Calculated properties

As2In2Mg [#194], (10-10) face, 10.5 Å film
functional: r²SCAN
work function: 4.94 eV